Calculated properties

With r²SCAN, we obtain for C12H8F3N3O (P-1) a bandgap (r2SCAN, SOC not included) of 2.60 eV. Calculations on Tl2SeBr4Cl2 (I4/mmm) with r²SCAN+rVV10 yield a thallium 6s occupation number per atom of 2.0, an occupied Tl 6s band centre relative to the VBM of -3.25 eV, a thallium 6p occupation number per atom of 0.7, a selenium 4p occupation number per atom of 3.1, a bromine 4p occupation number per atom of 5.2 and an occupied Br 4p band centre relative to the VBM of -1.49 eV. Calculations on V4Mo2Ga3C3 (C2/c) with r²SCAN yield an electric field gradient Vzz at Mo of 2.36 ×10²¹ V/m², an asymmetry parameter of the electric field gradient at Mo of 0.24, an abs(CQ) for Mo of 1.26 MHz and a highest ν_NQR(Mo) of 0.372 MHz. With r²SCAN+U, we obtain for AgCrF₄ (Cmmm, No. 65) a Weiss constant θ of 29 K. Calculations on MnSnGeCl₆ (P3̄1c, No. 163) with r²SCAN+U+rVV10 yield a cell volume per atom of 25.8 Å^3/atom. With r²SCAN, we obtain for Ca3MnAl3Si2 (P-62m) a Fermi-level DOS projected onto Ca 3d orbitals (per eV per Ca atom) of 0.18, a Fermi-level DOS projected onto Mn 3d orbitals (per eV per Mn atom) of 0.61, a Fermi-level DOS projected onto Al 3p orbitals (per eV per Al atom) of 0.17 and a Fermi-level DOS projected onto Si 3p orbitals (per eV per Si atom) of 0.32. With HSE06, we obtain for Sr3Al2ZrO8 (P-3m1) a calculated minimum direct energy gap of 5.15 eV and a calculated band gap in the presence of spin-orbit coupling of 5.06 eV. Calculations on Y3Mg3Rh2Al (P-62m) with r²SCAN yield an intensity reflection coefficient at 450 nm of 61 %, an intensity reflection coefficient at 550 nm of 59 %, an intensity reflection coefficient at 633 nm of 60 % and an intensity reflection coefficient at 650 nm of 60 %. Calculations on NH₄AgWS₄ (I4̄, No. 82) with r²SCAN yield a bandgap (r2SCAN, SOC not included) of 1.85 eV. Calculations on ordered RuGe₀.₅Si₀.₅ (P4/mmm, No. 123) with r²SCAN yield an average Ru Bader charge of -0.54 e, an average Ge Bader charge of 0.44 e and an average Si Bader charge of 0.63 e. Calculations on CaNi₁₂ (I4/mmm, No. 139) with r²SCAN yield an average Ca Bader charge of 1.36 e and an average Ni Bader charge of -0.11 e. With r²SCAN+rVV10, we obtain for C₁₀H₁₁NO₂ (P2₁, No. 4) a modulus of elasticity in shear of 6.6 GPa, a Young's modulus of elasticity of 17.0 GPa, a Poisson's ratio of 0.29, a ρ_calc of 1.42 g/cm^3, a bulk modulus B of 13.7 GPa and an elastic anisotropy index Aᵁ of 0.84.